r2SCAN+rVV10 run on MnPd2O6 (P-31m) finished: gap slope with pressure = -36.4 meV/GPa, calculated gap slope with log volume = 1.66 eV, calculated least direct gap slope with log volume = 1.48 eV, log moment slope with log volume = 0.06, hydrostatic bulk modulus = 45.7 GPa
r2SCAN+rVV10 run on RbC6HO4Cl2·2H2O (P2_1/c) finished: gap slope with pressure = -47.8 meV/GPa, calculated gap slope with log volume = 0.92 eV, calculated least direct gap slope with log volume = 0.93 eV, hydrostatic bulk modulus = 19.3 GPa
r²SCAN run on Ca2AgFeO3Se (P4/nmm) finished: gap slope with pressure = 44.1 meV/GPa, calculated gap slope with log volume = -4.26 eV, calculated least direct gap slope with log volume = -4.26 eV, log moment slope with log volume = 0.16, hydrostatic bulk modulus = 96.7 GPa
r²SCAN run on HgZn(AsO4)(OH) (Pnma) finished: gap slope with pressure = -15.4 meV/GPa, calculated gap slope with log volume = 1.04 eV, calculated least direct gap slope with log volume = 1.04 eV, hydrostatic bulk modulus = 67.4 GPa
r2SCAN+U run on potassium titanium fluoride (KTiF4) (Pnma) finished: gap slope with pressure = 5.4 meV/GPa, calculated gap slope with log volume = -0.19 eV, calculated least direct gap slope with log volume = -0.19 eV, log moment slope with log volume = 0.02, hydrostatic bulk modulus = 35.3 GPa
r2SCAN+rVV10 run on GaSF (P3m1) finished: gap slope with pressure = 41.1 meV/GPa, calculated gap slope with log volume = -1.42 eV, calculated least direct gap slope with log volume = -1.91 eV, hydrostatic bulk modulus = 34.6 GPa
r²SCAN run on zinc indium chromium selenide (ZnInCrSe4) (Imma) finished: gap slope with pressure = 4.6 meV/GPa, calculated gap slope with log volume = -0.32 eV, calculated least direct gap slope with log volume = -1.39 eV, log moment slope with log volume = 0.47, hydrostatic bulk modulus = 69.5 GPa
r2SCAN+U run on nickel vanadium oxide (NiVO3) (P-1) finished: gap slope with pressure = -10.3 meV/GPa, calculated gap slope with log volume = 2.02 eV, calculated least direct gap slope with log volume = 1.87 eV, log moment slope with log volume = 0.26, hydrostatic bulk modulus = 197 GPa
r²SCAN run on MgZn2MnS4 (I-42m) finished: gap slope with pressure = 29.5 meV/GPa, calculated gap slope with log volume = -2.04 eV, calculated least direct gap slope with log volume = -2.04 eV, log moment slope with log volume = 0.04, hydrostatic bulk modulus = 69.0 GPa
r²SCAN run on La3Ti2O4N3 (I-4m2) finished: gap slope with pressure = -4.3 meV/GPa, calculated gap slope with log volume = 0.79 eV, calculated least direct gap slope with log volume = 0.79 eV, hydrostatic bulk modulus = 185 GPa
r2SCAN+U run on silver manganese fluoride (AgMnF6) (P-1) finished: gap slope with pressure = -10.4 meV/GPa, calculated gap slope with log volume = 0.34 eV, calculated least direct gap slope with log volume = 0.63 eV, log moment slope with log volume = 0.04, hydrostatic bulk modulus = 32.5 GPa
r2SCAN+U+rVV10 run on NH4Co(HCO2)Cl2 (C2/c) finished: gap slope with pressure = -47.5 meV/GPa, calculated gap slope with log volume = 0.97 eV, calculated least direct gap slope with log volume = 1.08 eV, log moment slope with log volume = 0.01, hydrostatic bulk modulus = 20.4 GPa